First-principles data

formula & space group & system & method & remark & result \\
\hline
Ra2Ni2Cu & P-3m1 & - & DFT-r2SCAN & - & incompressibility 28 GPa \\
PtSrH4 & Immm & - & DD-RSH-CAM with spin-orbit coupling & - & calculated difference between the lowest direct and fundamental band gaps (E_dir − E_g) in DD-RSH-CAM 0.78 eV \\
Ge2VO6 & P42/mnm & temperature: 300 & DFT-HSE06 & - & 4ph share of the total scattering rate of heat-carrying phonons at 300 K (HSE06 phonon BTE) 3.1 %; phonon MFP at 50% of cumulative κ_L at 300 K from the HSE06 Boltzmann transport equation 65.4 nm; increase in lattice thermal conductivity on isotopic purification at 300 K (HSE06) 3.1 % \\
ScTe & Fm-3m & - & r²SCAN+rVV10 & - & net magnetization 0.00 μ_B/atom \\
ScCaAsF2 & P6_3mc & - & DFT-r2SCAN & - & net magnetization 0.00 μ_B/atom \\
LiCaO & P42/mmc & - & DFT-r2SCAN & - & highest magnetic moment on any atom 0.10 Bohr magnetons; net magnetization 0.22 T; magnitude of the spin polarization at the Fermi level 49 % \\
VP4 & C2/c & - & DFT-r2SCAN & - & incompressibility 83 GPa \\
ZnK4SeS2 & Cc & - & a learned potential, on a structure that the potential relaxed and DFT didn't & - & MLIP-relaxed volume (no DFT relaxation) 30.78 A^3/atom; MLIP formation energy (MLIP-relaxed structure, no DFT relaxation) -1.201 eV atom⁻¹; ΔE_MLIP vs. competing phases (MLIP-relaxed, not DFT-relaxed) 73 meV atom⁻¹ \\
half-Heusler FeVSb & - & - & DFT-r2SCAN & - & cell volume per atom 16.7 A^3/atom \\
L12 Au3Pt & Pm-3m & element: Pt & r²SCAN, with a core hole & - & site-averaged platinum 4f7/2 XPS binding energy calculated with a core hole 70.39 eV; site-to-site spread in Pt 4f7/2 binding energy (max − min) 0.00 eV \\
Sn2MgF6 & Pmn2_1 & - & rev-vdW-DF2 & - & net magnetization 0.00 μ_B/atom \\
Be2Pd & P6_3/mmc & - & DFT-r2SCAN & - & G 70 GPa; elastic modulus 186 GPa \\
Ta3Li3OS2F12 & Cmcm & - & r²SCANh & without LO-TO splitting & maximum zone-center phonon frequency (no LO-TO splitting) 884 cm-1 \\
NbTiCaTlO6 & R3 & - & DFT-r2SCAN & - & formation energy per atom -2.79 eV atom⁻¹ \\
InY2H & P4/nmm & - & DFT-r2SCAN & - & incompressibility 62 GPa \\
CsB2C12 & P6/m & - & DFT-r2SCAN & - & mass density 2.07 g cm⁻³; energy above the lowest-energy combination of other phases 70 meV atom⁻¹; atomization energy per atom 6.99 eV atom⁻¹; N(E_F) 0.17 per eV per atom \\